First-principles data

At the DFT-r2SCAN level, an O atom (bonded to 4 Zn; 3.12 Å from the defect) at an O vacancy (charge 0; the missing O was bonded to 3 In and 1 Zn; nearest metals Zn at 1.9 Å, In at 2.1 Å, In at 2.2 Å, In at 2.7 Å and Zn at 3.3 Å) in amorphous ternary oxide containing indium and zinc in a mole ratio of 1 to 1 (remark: not checked against measurements; a learned potential made the glass; the structure isn't a minimum in HSE06; it may ionize in a larger cell; with the core hole its sign may differ) shows an initial-state oxygen 1s core-electron binding energy minus its mean value in the film without defects of -0.09 eV and an initial-state O 1s core-level binding energy shift relative to the same atom in the defect-free structure of 0.16 eV. At the scalar-relativistic LDA level, an isolated pair of neutral Be and Ti atoms (lowest electronic state found, relative to the separate atoms) (remark: not checked against measurements) shows an interaction potential at an internuclear distance of 0.7 Å of 86.31 eV, an interaction potential at an internuclear distance of 0.8 Å of 51.03 eV, an interaction potential at an internuclear distance of 0.9 Å of 29.69 eV, an interaction potential at an internuclear distance of 1 Å of 17.25 eV, an interaction potential at an internuclear distance of 1.1 Å of 10.17 eV and an interaction potential at an internuclear distance of 1.2 Å of 6.226 eV. At the DFT-r2SCAN level, an O atom (bonded to 3 In and 1 Ga; 2.80 Å from the defect) at interstitial H (charge -1; as H on metal; nearest metals In at 1.7 Å, Ga at 1.9 Å, Ga at 2.9 Å, In at 3.4 Å and In at 3.5 Å) in InGaZnO4 with an amorphous structure (remark: such values missed their lab check; a learned potential made the glass; usually not the lowest form at this charge) shows a C_Q(¹⁷O) of -2.79 MHz and an EFG asymmetry parameter η of 0.51. At the r2SCAN ΔSCF on r2SCAN+rVV10 geometries level, an O atom (bonded to H and C, and to Ru of the surface) of intact adsorbed MeOH on pristine Ru(0001) (adsorbed at an areal density of 0.99/nm²) (remark: not checked against measurements) shows a core-level O 1s binding-energy shift (relative to O bonded to H and C in gaseous MeOH, after adding the adsorbate-free surface's work function) of -0.95 eV, an initial-state part of the O 1s shift (relative to O bonded to H and C in gaseous MeOH, after adding the adsorbate-free surface's work function) of 2.54 eV and a final-state (screening) part of the O 1s shift (relative to O bonded to H and C in gaseous MeOH, after adding the adsorbate-free surface's work function) of -3.49 eV. According to RPBE//r2SCAN+rVV10, the reaction Al (adatom) + Si (top layer) → Al (top layer) + Si (adatom) (an adatom's exchange into the top layer) on clean Si(001)-2×1 at an in-plane strain of −1.5% (surface cell area 2.29 nm²) (remark: not checked against measurements) has a ΔE_rxn of 0.43 eV and an E_rxn to the product, at the best site located of 0.17 eV. At the PBEsol at r2SCAN's lattice level, H in an interstitial position in gallium(III) arsenide (GaAs) (charge -1, C3v symmetry, local vibrational mode: the highest of 2, mainly a stretch of Ga-H) shows a harmonic frequency calculated in the 64-atom host supercell with one k-point of 1380 cm⁻¹. According to DFT-HSE06, a Si–Mg defect pair (Si_{Hf}–Mg_{Hf}) in o-hafnia (space group Pca2_1) (lowest-energy configuration for each charge state) (remark: the supercell may bias an open shell's anisotropy; not checked against measurements) has a strain derivative of the defect formation energy, dE_f/dε, for biaxial tension in the (001) plane, q = -3, EF at the VBM of -131 meV/% and a dE_f/dε (uniaxial stress ∥ [100], tensile ε > 0, q = -3, EF = E_VBM) of 16 meV/%. According to LAK + Boltzmann transport with a constant mean free path, SrCu2Sb2 (space group P4/nmm) (crystal structure from r2SCAN) (remark: the same calculation in r2SCAN missed its lab check; so anisotropic that a polycrystal's value can lie far from the mean) has an effective carrier density derived from the magnitude of the averaged Hall coefficient at 295 K of 1.11 ×10²² cm⁻³ and a carrier Hall mobility normalised to a mean free path of 1 nm at 295 K of 2.91 cm²/(V s). According to r2SCAN + defect scattering theory, Al3Y (space group P6_3/mmc) (remark: not checked against measurements; this defect holds the excess only above a site fraction of about 9e-10 at 400 °C) has a Δρ0 per at.% excess Y, Y_Al antisite-compensated, dilute limit of 44.7 uOhm cm. At the r2SCAN+rVV10 level, the added Mo atom (originally bonded to 4 Mo) carrying 2 acac on Mo(110) with an adatom (surface unit cell of 1.75 nm²) (remark: a state may be metastable) shows a q_Bader(Mo) of 1.22 e, a total Bader charge on the ligands of -3.66 e, an outward displacement of the Mo atom of 0.19 angstrom and a number of surface bonds retained by the Mo atom of 0.0. According to r2SCAN-D4//ωB97X-D3(BJ), the gas-phase dissociative electron attachment e⁻ + CoCp(CO)(N2) → CoCp(CO)⁻ + N2 (remark: not checked against measurements; the double hybrid and the other functionals disagree; a ground state's spin is unsure) has a reaction threshold energy from thermochemistry at 0 K of -0.30 eV. At the RPBE level, the Σ59 (553)[1-10] symmetric tilt grain boundary in rock-salt TaC (remark: not checked against measurements) shows a separation work of 4.54 J/m^2. According to ωB97M-V/C-PCM//B3LYP-D4, HF2⁻-mediated Ge–Si bond scission in the SiGe model cluster GeHF2-SiH3 in water (with 3 extra explicit water molecules and 1 M etchant, via an associative route) (remark: this method missed its lab check) has a ΔG of the reactant complex vs. separated reactants (25 °C) of 11.3 kJ/mol, a ΔG(INT1, adduct) at 25 °C relative to separated reactants of 9.8 kJ/mol, a relative free energy ΔG of transition state 2 (Ge–F bond making accompanied by 2 H transfers) at 25 °C with the separated reactants taken as zero of 75.8 kJ/mol, a ΔG of the second intermediate vs. separated reactants (adduct, 25 °C) of 63.4 kJ/mol, a Gibbs free energy change from the isolated reactants to the third transition state (coupled Ge-Si cleavage and H transfer) at 25 °C of 149.2 kJ/mol and a Gibbs energy ΔG of the post-reactive complex relative to the reactants at infinite separation (25 °C) of -29.0 kJ/mol. At the LAK on r2SCAN geometries level, a Zn atom (bonded to 4 O; 2.54 Å from the defect) at interstitial H (charge -1; as a hydroxyl; nearest metals Zn at 2.2 Å, Ga at 2.3 Å, Zn at 2.5 Å, Zn at 2.6 Å and Zn at 2.7 Å) in amorphous ternary oxide containing gallium and zinc in a mole ratio of 1 to 5 (remark: such values missed their lab check; a learned potential made the glass; metals trap two of the electrons, and in HSE06 such forms are almost never as stable as charge +1; includes a lasting rearrangement of the glass) shows a ⁶⁷Zn C_Q of -29.7 MHz. At the ωB97M-V//ωB97X-D3(BJ) level, gaseous Ru(MeCp)2 (name: bis(methylcyclopentadienyl)ruthenium) shows a first vertical ionization energy of 7.12 eV. At the PBEsol on HSE06 geometries level, Mn on Si's site in 4H-SiC (space group P63mc) (4H polytype, charge -1, spin 2, on the quasi-cubic site of Si, about Cs symmetry, nucleus: Si with 4 C at 1.83 to 1.90 Å, 3.09 Å from the atom with the most spin, mean of 2 alike, the higher in isotropic coupling's size of 2 such) shows a spin density integrated over the atom's Voronoi cell of 0.030 electrons. At the ωB97M-V//ωB97X-D3(BJ) level, the electron-induced loss of a singly charged chlorine cation from gas-phase SnCl(OH)3 leaving neutral Sn(OH)3 and 2 free electrons (remark: not checked against measurements) shows a reaction threshold energy from thermochemistry at 0 K of 16.72 eV. According to ωB97X-D3(BJ), the pre-reaction complex of the gas-phase reaction CH3CH2OH + Si(OH)(OSiH3)3 → H2O + Si(OSiH3)3(OCH2CH3) (singlet; second reactant: a molecular model of a lone silanol; surface modeled: silica) has an entropy relative to the separated reactants at 298 K and 1 bar of -176.3 J/(mol K) and a net Hirshfeld charge on the first reactant moiety of 0.12 e. According to PBE0-D3(BJ)//ωB97X-D3(BJ), the gas-phase dissociative ionization e⁻ + Ru(allyl)Cl(CO) → Ru(allyl)Cl + CO⁺ + 2 e⁻ (remark: not checked against measurements) has a reaction threshold energy from thermochemistry at 0 K of 16.07 eV. At the rev-vdW-DF2 level, the reaction Ta(NH3)Br3* → Ta(NH3)Br2* + Br* on N-terminated ε-TaN(10-11) (remark: this method missed its lab check) shows an activation barrier relative to the adsorbed reactant of 0.17 eV. According to HSE06-D3(BJ)//r2SCAN+rVV10, the reaction SiMe3(NMe2) → SiMe3* + NMe2* (dissociative adsorption) on AlN(10-10) clean surface (surface cell area 0.93 nm²) (remark: not checked against measurements) has a pre-reaction adsorption energy, negative when bound of -2.12 eV and an energy change on going from the separated reactants to the product of -2.99 eV. According to PBE0-D3(BJ), gaseous Ru(CO)5 has a molecular dipole of 0.00 D, a HOMO level of -7.12 eV, a calculated HOMO-LUMO separation of 5.68 eV, a zero-point vibrational energy of 108.5 kJ/mol, a S°(298 K) of 442 J/(mol K) and a strongest IR band position (harmonic) of 2103 cm⁻¹. According to PBE0-D3(BJ)//ωB97X-D3(BJ), the gas-phase dissociation GaH(OtBu) → Ga(OtBu) + H (remark: not checked against measurements) has an energy required to break the bond at T = 0 K of 1.05 eV. At the LDA on r2SCAN+rVV10 geometries level, the W/o-Hf0.5Zr0.5O2/W stack in short circuit ((001)-oriented Pca2_1 film, (110)-oriented metal) (8 cation planes thick, ordered alloy, bcc W strained to fit the film, abrupt single-domain model, polarization counted from cubic fluorite, with 1/2 O removed and 1/2 F added for each outermost cation at its top interface) (remark: not checked against measurements; such voltages were far off in lab checks, mostly with the wrong sign) shows a Vbi at D = 0 (top electron barrier minus bottom) of -0.19 V.